DFT results

According to HSE06, Fe substituting for Mn in MnSnF6 (space group P-1) (1 in 4) has a calculated largest spacing between adjacent energy levels near the Fermi level of 2.625 eV, a calculated E_gap (HOMO-LUMO) of 2.625 eV, a total spin moment ms of the cell of 1 Bohr magnetons and a max. atomic spin moment ms of 4.476 Bohr magnetons.

According to PBEsol, Ni substituting for Co in inverse Heusler Fe2CoSi (space group F-43m) (1 in 8) has a density of electronic states g(E) within roughly 0.4 eV on either side of the Fermi level of 0.609 states/eV per atom, a spin polarization ratio near the Fermi energy of -5.51 %, a total spin moment ms of the cell of 39.53 Bohr magnetons and a max. atomic spin moment ms of 2.626 Bohr magnetons.

According to HSEsol, In_Pd in Ga4Pd3Pt (space group R3) (1 in 12) has a density of electronic states g(E) within roughly 0.4 eV on either side of the Fermi level of 0.152 states/eV per atom.

According to PET-OMat-S (machine-learned potential), Sr_Bi in bismuth oxytelluride (space group I4/mmm) (1 in 10) has a substitution energy of -3.90 eV.

At the WC level, Al_Ge in PdHf2Ge2 (space group P4/mbm) (1 in 12) (remark: doubtful: it includes the strain energy of another functional's geometry) shows a substitution energy of 0.24 eV.

According to PBEsol, AgAuPdSc (100) (space group I-4m2) (6.0 Å film) has a specific surface energy of 1.61 J m⁻².

At the PBEsol level, the (110) surface of MnPtCuAl (space group F-43m) (8.5 Å film) shows a total magnetic moment per atom of 0.99 μB/atom.

At the mTASK level, a sheet of CoFCl (space group P21/m) (2 layers) shows a hole conductivity effective mass (directional harmonic mean) of 6.072 m_e and a max. atomic spin moment ms of 2.801 Bohr magnetons.

According to EV93, Bi_Sn in GaSnF5 (space group C2/c) (25% Bi) has a total spin moment ms of the cell of 1.005 Bohr magnetons and a max. atomic spin moment ms of 0.375 Bohr magnetons.

At the r2SCAN+SOC level, In4Mg4Ba5 (101) (space group C2/m) (4.7 Å film) shows a calculated bandgap energy of 0.00 eV.

At the PBEsol level, the (110) surface of ZrTiO4 (space group I41md) (4.7 Å film) shows a specific surface energy of 0.90 J m⁻².

At the HSE06 level, Ga2MnMg6 (space group P-62m) (remark: not the ground state) shows a calculated bandgap energy of 0.00 eV.

According to r2SCAN+SOC, a neutral Ga vacancy (site 2 of 2) in CaGa4 (space group P-1) (25-atom cell, Ga-rich) (remark: doubtful: it includes the strain energy of another functional's geometry) has a formation energy E_f of 0.94 eV.

At the HSE06 level, CuRuMo2 (110) (space group P4mm) (6.7 Å film) shows an E_vac − EF of 5.04 eV.

At the r2SCAN level, AlCu3 (space group P63/mmc) shows a density of electronic states g(E) within roughly 0.2 eV on either side of the Fermi level of 0.296 states/eV per atom.

According to BEEF-vdW, Ca2AlGa3B4O14 (space group R3) (remark: doubtful: it includes the strain energy of another functional's geometry) has a formation enthalpy of -2.53 eV atom⁻¹.

According to SCAN+rVV10, SrSbAsO6 (11-20) (space group P312) (5.1 Å film) has a calculated bandgap energy of 3.28 eV.

According to r2SCAN+SOC, Y_Pb in rock-salt lead selenide (1 in 16) (remark: doubtful) has a substitution energy of -3.44 eV.

According to MACE-MPA-0 (machine-learned potential), Pt_Ir in IrMoV2 (space group Fm-3m) (1 in 8) has a substitution energy of 0.18 eV.

According to r2SCAN, BiMnCsCl6 (11-20) (space group P312) (13.7 Å film) has a max. atomic spin moment ms of 4.544 Bohr magnetons.

According to PBEsol, the (100) surface of CaAg2SiSe4 (space group I222) (10.6 Å film) (remark: doubtful: the cells may differ in a second way, such as a distortion that only some of them made, so their differences needn't come from the stated change) has a specific surface energy of 0.22 J m⁻².

At the PBEsol level, neutral As_i in Al3In4AsSb6 (space group Cm) (42-atom cell) shows a maximum host-atom displacement of 1.282 angstrom.

According to OFR2, Al10Co4TiTa (space group C2/m) has a density of electronic states g(E) within roughly 0.4 eV on either side of the Fermi level of 0.597 states/eV per atom.

At the r2SCAN level, Ni_Nb in Au2Nb (space group P6/mmm) (1 in 9) (remark: doubtful) shows a substitution energy of 1.74 eV.

At the LDA level, Bi_Te (site 1 of 4) in ordered In0.25Al0.75Te (space group P63mc) (1 in 24) (remark: doubtful: it includes the strain energy of another functional's geometry) shows a substitution energy of 1.45 eV.

At the HSE06 level, neutral P_Se in La3PSe2 (space group Immm) (30-atom cell) shows a density of electronic states g(E) within roughly 0.4 eV on either side of the Fermi level of 0.348 states/eV per atom.

According to PBEsol, Ru2BaO6 (space group Pbam) has a density of electronic states g(E) within roughly 0.4 eV on either side of the Fermi level of 0.659 states/eV per atom, a Hill-averaged shear modulus GH of 68.73 GPa, an isotropic Young's modulus in the Voigt–Reuss–Hill (VRH) scheme of 178.0 GPa, a Voigt-Reuss-Hill Poisson ratio ν_VRH of 0.295, a polycrystalline longitudinal sound velocity of 6.096 km s⁻¹ and a vt (polycrystal) of 3.287 km s⁻¹.

At the PBEsol level, a (110) film of La4Sc (about 8 Å thick ({100} on the underlying cubic axes), with Gd for the outermost La) shows a density of electronic states g(E) within roughly 0.2 eV on either side of the Fermi level of 2.438 states/eV per atom, a spin polarization ratio near the Fermi energy of -10.69 % and a max. atomic spin moment ms of 7.333 Bohr magnetons.

According to r2SCAN, Hf_Zr in Zn2Rh3Zr (space group P-3m1) (1 in 6) has a density of electronic states g(E) within roughly 0.4 eV on either side of the Fermi level of 0.349 states/eV per atom.

According to optB88-vdW, Fe_Ta in 2H-tantalum diselenide (space group P63/mmc) (1 in 8) (remark: doubtful: it includes the strain energy of another functional's geometry) has a substitution energy of 1.38 eV.

According to LDA, Cu2AlGaBr8 (space group C2) has a mixing enthalpy with respect to I-4 CuGaBr4 and I-4 CuAlBr4 of 0.006 meV/atom.

According to r2SCAN+D4, neutral Sr_i in BiLuSr2O6 (space group C2/m) (30-atom cell, from the pure elements) has a formation energy E_f of 1.36 eV.